Calculated properties

compound & symmetry & system & functional & remark & result \\
\hline
tantalum nitride (TaN) & P$\bar{6}$2m & ε polymorph, pulled along [2$\bar{1}$$\bar{1}$0] with the five other stress components held at zero & r²SCAN & - & volumetric strain at a tensile strain of 20.9% 12.3 %; volumetric strain at a tensile strain of 21.2% 12.5 %; volumetric strain at a tensile strain of 22.5% 13.4 % \\
tungsten carbide (WC) & P$\bar{6}$m2 & structure type WC, compressive load ∥ [10$\bar{1}$0], other σ$_{ij}$ = 0 & r²SCAN & - & (V − V$_{0}$)/V$_{0}$ at 12% strain in compression -6.1 %; (V − V$_{0}$)/V$_{0}$ at 14% strain in compression -6.8 % \\
Mo & Im$\bar{3}$m & ordered alloy with In substituting for 1 of 16 Mo atoms, Mo$_{15}$In (Pm-3m), neutral cell, [100] uniaxial tension with lateral and shear stresses relaxed & r²SCAN & - & volumetric strain at a tensile strain of 12.5% 4.3 %; volumetric strain at a tensile strain of 15% 4.6 % \\
Pd & Fm$\bar{3}$m & tensile loading in the [100] direction, uniaxial stress state & r²SCAN & a lower, probably false magnetic state was set aside; past the first instability in r2SCAN & volumetric strain at a tensile strain of 7.5% 1.5 %; volumetric strain at a tensile strain of 10% 2.4 %; volumetric strain at a tensile strain of 12.5% 3.5 %; volumetric strain at a tensile strain of 15% 4.7 %; volumetric strain at a tensile strain of 17.5% 6.1 %; volumetric strain at a tensile strain of 20% 7.5 % \\
V-Al compound VAl$_{3}$ & I4/mmm & tI8 D0₂₂, stretched along [100] under uniaxial stress & r²SCAN & run without spin, though a magnetic state lies lower at the highest stress; past the first instability in r2SCAN & volumetric strain at a tensile strain of 13.8% 7.4 %; volumetric strain at a tensile strain of 15% 7.9 %; volumetric strain at a tensile strain of 15.6% 8.0 %; volumetric strain at a tensile strain of 16.2% 7.2 %; volumetric strain at a tensile strain of 17.5% 1.4 % \\
aluminum arsenide (AlAs) & F$\bar{4}$3m & strained along the (100) plane normal, no lateral cell relaxation & r²SCAN & - & volumetric strain at a tensile strain of 1.2% 1.2 %; volumetric strain at a tensile strain of 3% 3.0 %; volumetric strain at a tensile strain of 6% 6.0 %; volumetric strain at a tensile strain of 9% 9.0 %; volumetric strain at a tensile strain of 12% 12.0 %; volumetric strain at a tensile strain of 15% 15.0 % \\
Ti-Al compound TiAl & P4/mmm & L1₀ structure, [110] tensile loading, all other stress components relaxed & r²SCAN & past the first instability in r2SCAN & volumetric strain at a tensile strain of 7.5% 2.8 %; volumetric strain at a tensile strain of 10% 3.4 %; volumetric strain at a tensile strain of 12.5% 3.8 %; volumetric strain at a tensile strain of 13.9% 4.0 %; volumetric strain at a tensile strain of 15% 4.1 %; volumetric strain at a tensile strain of 15.6% 4.1 % \\
titanium nitride (TiN) & Fm$\bar{3}$m & ordered alloy with Si substituting for 1 of 8 Ti atoms, neutral Ti7SiN8 cell of symmetry Fm-3m, in tension along [100], other stresses relaxed & r²SCAN & - & volumetric strain at a tensile strain of 13.8% 9.3 % \\
W & Im$\bar{3}$m & ordered alloy with Mo substituting for 1 of 16 W atoms, W$_{15}$Mo (Pm-3m), neutral cell, [100] uniaxial tension with lateral and shear stresses relaxed & r²SCAN & - & volumetric strain at a tensile strain of 1% 0.5 %; volumetric strain at a tensile strain of 2.5% 1.1 %; volumetric strain at a tensile strain of 5% 2.2 %; volumetric strain at a tensile strain of 7.5% 3.3 %; volumetric strain at a tensile strain of 10% 4.2 %; volumetric strain at a tensile strain of 12.5% 4.7 % \\
beryllium telluride (BeTe) & F$\bar{4}$3m & tensile loading in the [111] direction, uniaxial stress state & r²SCAN & - & volumetric strain at a tensile strain of 1% 0.7 %; volumetric strain at a tensile strain of 2.5% 1.7 %; volumetric strain at a tensile strain of 5% 3.5 %; volumetric strain at a tensile strain of 7.5% 5.5 %; volumetric strain at a tensile strain of 10% 7.5 %; volumetric strain at a tensile strain of 12.5% 9.7 % \\
SiC & F$\bar{4}$3m & [100] tensile test under a steady hydrostatic tensile preload of 2 GPa, otherwise free to deform, stress and strain zeroed after preloading & r²SCAN & - & volumetric strain at a tensile strain of 15% 10.5 %; volumetric strain at a tensile strain of 17.5% 12.6 %; volumetric strain at a tensile strain of 20% 15.0 %; volumetric strain at a tensile strain of 22.5% 17.6 %; volumetric strain at a tensile strain of 25% 20.4 %; volumetric strain at a tensile strain of 27.5% 23.6 % \\
Hf & P63/mmc & in tension along [2-1-10], other stresses relaxed & r²SCAN & - & volumetric strain at a tensile strain of 8.1% 2.2 %; volumetric strain at a tensile strain of 8.8% 2.1 %; volumetric strain at a tensile strain of 10% 1.9 % \\